Q: What does hybrid DFT (HSE06) give for Cs2Rb2BeAs2 in R-3m?
A: The computed smallest direct gap is 1.63 eV and the computed E_gap with SO coupling is 1.42 eV.

Q: What does r2SCAN+rVV10 give for BaCaCuGa in R3m?
A: The average atomic basin volume of barium from Bader analysis is 39.9 Å3, the average atomic basin volume of calcium from Bader analysis is 27.8 Å3, the average atomic basin volume of copper from Bader analysis is 25.5 Å3 and the average atomic basin volume of gallium from Bader analysis is 34.6 Å3.

Q: What does r2SCAN+rVV10 give for RbAgBrF in P-6m2?
A: The in-plane electron effective mass m*ab is 0.29 mₑ and the electron effective mass along the c axis is 0.40 mₑ.

Q: What does DFT (r2SCAN) give for Ga2Al2Sn in P4/mbm?
A: The real part of the dielectric constant at a wavelength of 633 nm is -58 and the imaginary part of the dielectric function at 633 nm is 18.

Q: What does DFT (r2SCAN) give for Ba2Si3 in Cmcm?
A: The ħω_p is 3.05 eV, the root-mean-square Fermi velocity is 4.96 ×10⁵ m/s, the ρ0 × λ is 27.7 ×10⁻¹⁶ Ω m², the minimum plasma energy ħω_p is 1.21 eV, the highest plasma frequency ωp in any direction is 4.63 eV and the product of resistivity and electron mean free path along the most favourable axis is 12.6 ×10⁻¹⁶ Ω m².

Q: What does r2SCAN+U give for MnIn3O6 in R-3?
A: The Curie temperature TC is 51 K, the mean-field estimate of the ordering temperature is 72 K, the Curie-Weiss temperature θCW is 63 K, the width of the magnon spectrum is 20 meV, the spin-wave stiffness coefficient is 34 meV Å² and the micromagnetic exchange stiffness is 0.44 pJ/m.

Task: estimate the r2SCAN+U shifted to the HSE06 gap result for KPbCeCl6 in P-31c.
Answer: direct optical absorption onset E_onset at 1 μm⁻¹ 6.32 eV, computed absorption onset energy minus bandgap 1.46 eV, direct optical absorption onset E_onset at 10 μm⁻¹ 7.88 eV, direct absorption coefficient at 589 nm 0.00 per μm and ideal solar conversion efficiency of a 0.5 micron thick PV cell without phonon-assisted absorption 0.0 %

Task: estimate the DFT (r2SCAN) result for CdSO3 (cadmium sulfite) in P21/c.
Answer: nearest-neighbour S–O distance 1.53 Å and nearest-neighbour Cd–O distance 2.27 Å

Q: What does DFT (r2SCAN) give for RbNaPtP2 in Cmcm?
A: The computed smallest direct gap is 0.80 eV and the computed E_gap with SO coupling is 0.57 eV.

Q: What does DFT (r2SCAN) give for LiPbBiF8 in I-4?
A: The principal EFG component Vzz at the Li site is 0.10 ×10²¹ V/m², the (Vxx − Vyy)/Vzz at the Li site is 0.00, the abs(CQ) for Li is 0.097 MHz, the Li NQR frequency ν_NQR (highest line) is 0.048 MHz, the principal EFG component Vzz at the Pb site is 9.91 ×10²¹ V/m² and the (Vxx − Vyy)/Vzz at the Pb site is 0.00.

Task: estimate the DFT (r2SCAN) result for SrInSn in P-6m2.
Answer: average atomic basin volume of strontium from Bader analysis 22.4 Å3, average atomic basin volume of indium from Bader analysis 34.7 Å3 and average atomic basin volume of tin from Bader analysis 39.5 Å3

Q: What does DFT (r2SCAN) give for D0a TiCu3?
A: The bulk modulus B0 is 159 GPa.